DFT results

crystal; case; method; remark; result
(101) surface of anatase TiO2, initially clean, following adsorption of 7.8 HF nm⁻²; surface unit cell of 1.16 nm²; r2SCAN+rVV10; a rebuilt layer, which a real surface needn't reach; "initial-state mean Bader charge of the surface oxygen atoms that go on to bond 1 added H -1.04 e; mean QTAIM (Bader) atomic charge of surface O in the modified surface, 1 added H attached -1.23 e; mean d(O–Ti) of intact back bonds, pre-modification, surface O receiving 1 added H 1.829 Å; mean bond distance from surface O carrying 1 added H to its back-bonded Ti neighbors, intact bonds, after modification 1.960 Å"
structurally rearranged, initially clean (001) face of monoclinic HfO2 that has adsorbed 11.4 HCl molecules per square nanometer; surface unit cell of 1.05 nm²; r2SCAN+rVV10; a rebuilt layer, which a real surface needn't reach; "mean Bader charge before the modification, lifted surface O bonded to 2 H of the added atoms -1.25 e; average Bader charge after modification on lifted surface O bonded to 2 added H -1.26 e; ⟨d(O–Hf)⟩ before modification (unbroken back bonds, lifted surface O bound to 2 added H) 1.923 Å; average post-modification O–Hf bond distance over the unbroken backbonds of lifted surface O coordinated to 2 added H 2.203 Å"
4H-SiC(0001), with one H on each top Si atom, after adsorbing 4.1 HCl per nm²; surface unit cell of 0.98 nm²; r2SCAN+rVV10; "a rebuilt layer, which a real surface needn't reach; on the hexagonally stacked one of this polytype's two terraces"; "mean Bader charge before the modification, lifted surface C bonded to 2 H of the added atoms -2.89 e; average Bader charge after modification on lifted surface C bonded to 2 added H -1.50 e; ⟨d(C–Si)⟩ before modification (unbroken back bonds, lifted surface C bound to 2 added H) 1.879 Å; average post-modification C–Si bond distance over the unbroken backbonds of lifted surface C coordinated to 2 added H 1.871 Å"
α-cristobalite SiO2(101) with 4.9 F per nm², after adsorbing 4.9 HF per nm²; 1.63 nm² cell; r2SCAN+rVV10; a rebuilt layer, which a real surface needn't reach; "initial-state mean Bader charge of the surface silicon atoms that go on to bond 1 added F 3.37 e; mean QTAIM (Bader) atomic charge of surface Si in the modified surface, 1 added F attached 3.38 e; mean d(Si–O) of intact back bonds, pre-modification, surface Si receiving 1 added F 1.613 Å; mean bond distance from surface Si carrying 1 added F to its back-bonded O neighbors, intact bonds, after modification 1.602 Å"
H/Ru(0001) with 15.9 H atoms nm⁻² adsorbed on the originally clean surface; surface unit cell of 0.76 nm²; r2SCAN+rVV10; -; "initial-state mean Bader charge of the surface ruthenium atoms that go on to bond 3 added H -0.06 e; mean QTAIM (Bader) atomic charge of surface Ru in the modified surface, 3 added H attached 0.22 e; avg. Ru-Ru back bond length, surface before modification, intact bonds, surface Ru with 3 added H 2.656 Å; mean bond distance from surface Ru carrying 3 added H to its back-bonded Ru neighbors, intact bonds, after modification 2.670 Å"
F/Al(110) with 26.7 F atoms nm⁻² adsorbed on the originally clean surface; surface unit cell of 0.90 nm²; r2SCAN+rVV10; a rebuilt layer, which a real surface needn't reach; "initial-state mean Bader charge of the surface aluminum atoms that go on to bond 1 added F 0.07 e; avg. Al-Al back bond length, surface before modification, intact bonds, surface Al with 1 added F 2.837 Å; mean bond distance from surface Al carrying 1 added F to its back-bonded Al neighbors, intact bonds, after modification 2.780 Å"
(2×1) Si(100) with H on every dimer atom, one each, after 0.8 nm⁻² of the H is displaced by F; surface unit cell of 1.18 nm²; r2SCAN+rVV10; -; "initial-state mean Bader charge of the surface silicon atoms that go on to bond 1 added F 0.68 e; mean QTAIM (Bader) atomic charge of surface Si in the modified surface, 1 added F attached 0.81 e; avg. Si-Si back bond length, surface before modification, intact bonds, surface Si with 1 added F 2.373 Å; mean bond distance from surface Si carrying 1 added F to its back-bonded Si neighbors, intact bonds, after modification 2.374 Å"
β-Ga2O3(010) prehydroxylated to 5.8 terminal and 5.8 bridging OH per nm² and then covered with 4.4 adsorbed HCl per nm²; surface unit cell of 1.37 nm²; r2SCAN+rVV10; -; "initial-state mean Bader charge of the surface gallium atoms that go on to bond 1 added Cl 2.00 e; mean QTAIM (Bader) atomic charge of surface Ga in the modified surface, 1 added Cl attached 2.01 e; mean d(Ga–O) of intact back bonds, pre-modification, surface Ga receiving 1 added Cl 1.939 Å; mean bond distance from surface Ga carrying 1 added Cl to its back-bonded O neighbors, intact bonds, after modification 1.953 Å"
rearranged F-bearing amorphous Al2O3 surface at an adsorbed HF coverage of 1.8 nm⁻²; surface unit cell of 1.11 nm²; r2SCAN+rVV10; "a rebuilt layer, which a real surface needn't reach; one patch of a glass that a learned potential made"; "initial-state mean Bader charge of the surface oxygen atoms that go on to bond 2 added H -1.71 e; mean QTAIM (Bader) atomic charge of surface O in the modified surface, 2 added H attached -1.32 e; mean d(O–Al) of intact back bonds, pre-modification, surface O receiving 2 added H 1.830 Å; mean bond distance from surface O carrying 2 added H to its back-bonded Al neighbors, intact bonds, after modification 1.938 Å"
otherwise bare amorphous InGaZnO4 slab carrying 1.7 adsorbed HCl per nm²; surface unit cell of 1.16 nm²; r2SCAN+rVV10; "a rebuilt layer, which a real surface needn't reach; one patch of a glass that a learned potential made"; "initial-state mean Bader charge of the surface oxygen atoms that go on to bond 1 added H -1.20 e; mean QTAIM (Bader) atomic charge of surface O in the modified surface, 1 added H attached -1.23 e; mean length of the intact back bonds to Ga, In before the modification (surface O bonded to 1 H of the added atoms) 1.864 Å; mean length of the intact back bonds to Ga, In after the modification (surface O bonded to 1 H of the added atoms) 1.930 Å"
reconstructed fluorinated monoclinic ZrO2(-111) surface bearing F, after replacement of 4.5 O atoms per nm² with 2 F each; surface unit cell of 1.33 nm²; r2SCAN+rVV10; a rebuilt layer, which a real surface needn't reach; "mean Bader charge before the modification, lifted surface Zr bonded to 2 F of the added atoms 2.78 e; average Bader charge after modification on lifted surface Zr bonded to 2 added F 2.86 e; mean length of the intact back bonds to F before the modification (lifted surface Zr bonded to 2 F of the added atoms) 2.151 Å; mean length of the intact back bonds to F after the modification (lifted surface Zr bonded to 2 F of the added atoms) 2.169 Å"
initially unpassivated InP(110) with fluorine adsorbed to an areal density of 4.1 atoms/nm²; surface unit cell of 1.47 nm²; r2SCAN+rVV10; a rebuilt layer, which a real surface needn't reach; "initial-state mean Bader charge of the surface indium atoms that go on to bond 2 added F 0.90 e; mean QTAIM (Bader) atomic charge of surface In in the modified surface, 2 added F attached 1.33 e; mean d(In–P) of intact back bonds, pre-modification, surface In receiving 2 added F 2.543 Å; mean bond distance from surface In carrying 2 added F to its back-bonded P neighbors, intact bonds, after modification 2.523 Å"
Si0.5Ge0.5(100)-(2×1) with one H per dimer atom, after substituting I for 6.5 H per nm²; surface unit cell of 1.23 nm²; r2SCAN+rVV10; one random arrangement of the alloy; "initial-state mean Bader charge of the surface germanium atoms that go on to bond 1 added I 0.14 e; mean QTAIM (Bader) atomic charge of surface Ge in the modified surface, 1 added I attached 0.14 e; mean length of the intact back bonds to Ge, Si before the modification (surface Ge bonded to 1 I of the added atoms) 2.431 Å; mean length of the intact back bonds to Ge, Si after the modification (surface Ge bonded to 1 I of the added atoms) 2.456 Å"
initially bare (10-10) surface of wurtzite ZnO after O→S exchange of 0.7 per nm²; surface unit cell of 1.34 nm²; r2SCAN+rVV10; -; "initial-state mean Bader charge of the surface zinc atoms that go on to bond 1 added S 1.27 e; mean QTAIM (Bader) atomic charge of surface Zn in the modified surface, 1 added S attached 1.16 e; mean d(Zn–O) of intact back bonds, pre-modification, surface Zn receiving 1 added S 1.959 Å; mean bond distance from surface Zn carrying 1 added S to its back-bonded O neighbors, intact bonds, after modification 1.956 Å"
originally pristine, bare β-phase Si3N4(10-10) surface with 3 O in place of 2 N at each of 6.0 locations per square nanometer; surface unit cell of 1.32 nm²; r2SCAN+rVV10; the slab may be too thin; "initial-state mean Bader charge of the surface silicon atoms that go on to bond 1 added O 3.20 e; mean QTAIM (Bader) atomic charge of surface Si in the modified surface, 1 added O attached 3.25 e; mean d(Si–N) of intact back bonds, pre-modification, surface Si receiving 1 added O 1.747 Å; mean bond distance from surface Si carrying 1 added O to its back-bonded N neighbors, intact bonds, after modification 1.733 Å"
initially unpassivated RuAl(110) with fluorine adsorbed to an areal density of 12.0 atoms/nm²; surface unit cell of 1.00 nm²; r2SCAN+rVV10; "a rebuilt layer, which a real surface needn't reach; r2SCAN+rVV10's magnetism here may be an artefact"; "initial-state mean Bader charge of the surface ruthenium atoms that go on to bond 1 added F -1.83 e; mean QTAIM (Bader) atomic charge of surface Ru in the modified surface, 1 added F attached 0.15 e; mean d(Ru–Al) of intact back bonds, pre-modification, surface Ru receiving 1 added F 2.577 Å; mean bond distance from surface Ru carrying 1 added F to its back-bonded Al neighbors, intact bonds, after modification 2.895 Å"